Calculated properties

| Crystal | Space group | System | Method | Remark | Surface energy [J/m²] |
|---|---|---|---|---|---|
| CdSnS2 | P63mc | (11-20) surface, 9.9 Å film | LDA | doubtful: it includes the strain energy of another functional's geometry | 0.4 |
| In2Al | C2/c | (001) slab, 8.9 Å film | PET-MAD-S 1.6 (machine-learned potential) | doubtful | 0.5 |
| W2B3 | Imm2 | (100) slab, 9.1 Å film | PET-OMAD-S (machine-learned potential) | - | 3.5 |
| KInTe2 | I4/mcm | (100) slab, 12.8 Å film | PET-OMAD-S (machine-learned potential) | - | 0.2 |
| Sc4FeGa3 | P4/mmm | (110) slab, 11.3 Å film | MACE-MPA-0 (machine-learned potential) | - | 1.3 |
| Mg3LaY2Ir3 | Amm2 | (010) slab, 6.3 Å film | PBEsol | - | 1.4 |
| CrRh4 | I4/m | (110) slab, 8.4 Å film | r²SCAN | doubtful: it includes the strain energy of another functional's geometry | 2.8 |
| Ca2RuRhO6 | C2/m | (110) slab, 5.9 Å film | WC | doubtful: it includes the strain energy of another functional's geometry | 1.7 |
| MgIrP | Pnma | (100) surface, 6.4 Å film | r²SCAN | - | 1.2 |
| YO | R-3m | (10-10) slab, 10.3 Å film | SevenNet-0 (machine-learned potential) | - | 0.4 |
| Ga3B2P3Sb2 | R3m | (11-20) surface, 5.6 Å film | PBEsol | - | 0.6 |
| V2W | P6_3/mmc | (10-10) slab, 8.5 Å film | HSE06 | doubtful: it includes the strain energy of another functional's geometry | 3.3 |
| AuBi | Fm-3m | (110) slab, 18.6 Å film | HISS+SOC | doubtful: it includes the strain energy of another functional's geometry | 0.4 |
| Nb2CN | P6_3/mmc | (11-20) slab, 7.8 Å film | SevenNet-0 (machine-learned potential) | - | 1.8 |
| FrVTe2 | C2/c | (001) surface, 11.3 Å film | HSE06 | doubtful: it includes the strain energy of another functional's geometry | 0.3 |
| Pd4Te | P-42_1c | (101) slab, 7.9 Å film | vdW-DF3-opt1 | doubtful: it includes the strain energy of another functional's geometry | 1.2 |
| Y5PtS4 | I4/mmm | (100) slab, 3.9 Å film | r2SCAN+SOC | doubtful: it includes the strain energy of another functional's geometry | 1.2 |
| LaRh2Si2N | I4/mmm | (100) surface, 4.0 Å film | HSE12s | doubtful: it includes the strain energy of another functional's geometry | 1.7 |
| Hf2Rh2Au | P4/mbm | (101) slab, 10.3 Å film | HSE06 | doubtful: it includes the strain energy of another functional's geometry | 1.9 |
| InGaAlAs3 | P3m1 | (11-20) slab, 10.3 Å film | PBEsol | - | 0.6 |
| Mo2Si3C5 | Imm2 | (010) slab, 7.6 Å film | PET-MAD-S 1.6 (machine-learned potential) | - | 1.8 |
| Ta5Mo4 | I4/mmm | (100) surface, 19.3 Å film | PBEsol | - | 3.7 |
| CdPbAsP | Cc | (010) surface, 12.9 Å film | r2SCAN+rVV10 | doubtful: it includes the strain energy of another functional's geometry | 0.6 |
| TaNiSi | R-3m | (10-11) slab, 13.2 Å film | HSE06 | doubtful: it includes the strain energy of another functional's geometry | 2.4 |
| Ca2Pt2In | C2/c | (100) slab, 19.3 Å film | MACE-MPA-0 (machine-learned potential) | - | 0.9 |
| LaRh4Ge2 | P4_2/mnm | (001) slab, 9.7 Å film | HSE06 | doubtful: it includes the strain energy of another functional's geometry | 1.9 |
| La2ScTiO6 | P2_1/c | (010) slab, 5.7 Å film | HSE06 | - | 1.1 |
| Ga4N2PAs | Cm | (010) slab, 8.8 Å film | MS-B86bl | doubtful: it includes the strain energy of another functional's geometry | 0.0 |
| In2GaPSb2 | P3m1 | (11-20) slab, 4.4 Å film | r²SCAN | - | 0.4 |
| pseudobrookite-type Sc2TiO5 | - | (010) slab, 10.2 Å film | rigid-ion Morse (force field) | - | 1.6 |
| tetragonal scheelite BiVO4 | I41/a | (101) surface, 14.0 Å film | r2SCAN+D3(BJ)-ATM | - | 0.6 |
| Zr3MnAl3Si2 | P-62m | (10-10) slab, 5.7 Å film | PBEsol | - | 1.9 |